[DFT (PBEsol)] WMoO6 in P21, +1% uniaxial strain along [100]: volume = 13.8 Å³/atom
[PBEsol+SOC] SnSSe, 2D form, on the lattice of MoSSe: density of states within about 0.2 eV of the Fermi level = 0.625 states/eV per atom